First-principles data

| crystal | space group | system | method | remark | ΔE_sub [eV] |
|---|---|---|---|---|---|
| Al6Ge5 | R-3c | Pd substituting for Al, 1 in 24 | hybrid DFT (HSE06) | doubtful: it includes the strain energy of another functional's geometry | 0.32 |
| Heusler MnCo2Si | Fm-3m | Ga_Si center, site fraction 1/8 | DFT (r2SCAN) | - | 0.93 |
| La3IrO7 | Cmcm | Ru_Ir center, site fraction 1/4 | SevenNet-0 (machine-learned potential) | - | -0.73 |
| β-SrCN2 | R-3m | Ge substituting for N, 1 in 16 | DFT (PBEsol) | - | 4.87 |